trigonal NbS₃SeSn (space group P3m1), on the lattice of NbPtS3Se | rVV10 | calculated electronic band gap 0.00 eV
tetragonal CaNiO₂ (space group P4/mmm) | HSE06 hybrid DFT (remark: doubtful) | calculated electronic band gap 1.61 eV
trigonal AsGa₆NP₄ (space group P3m1), at 7.5 GPa | sX-LDA | calculated electronic band gap 0.00 eV
trigonal Cd₅HgS₅Te (space group P3m1) | PBE0 (remark: doubtful: the result may owe much to the strain of another method's geometry) | calculated electronic band gap 0.99 eV
rhombohedral CSiTiW (space group R3m), on the lattice of ZrWCSi | LAK | calculated electronic band gap 0.00 eV
Fe5GaIn2 (space group P4/mmm), at 15 GPa | DFT (PBEsol) | calculated electronic band gap 0.00 eV
rhombohedral BrCa₄HN₂ (space group R3̄m), on the lattice of Sr4N2HBr | HSE06 hybrid DFT | calculated electronic band gap 3.10 eV
tetragonal AgAl₂S₄ (space group P4̄2m), +1% biaxial strain in the (001) plane | HSE06 hybrid DFT | calculated electronic band gap 0.00 eV
Ca4NiO6 (space group R-3c) | HSE06 hybrid DFT | calculated electronic band gap 2.91 eV
GaSe (space group P63/mmc) | PBEsol+D3(BJ) | calculated electronic band gap 0.00 eV [lab value: GaSe (hexagonal layered): band gap 2.03 eV (direct)]
monoclinic CoGe₄Pt₃ (space group Pm) | HSE06 hybrid DFT | calculated electronic band gap 0.00 eV
reidite (ZrSiO4) (space group I41/a), at 16 GPa | DD-r2SCANH | calculated electronic band gap 7.18 eV [lab value: ZrSiO4 (phase not stated) at ambient pressure: band gap 6.5 eV]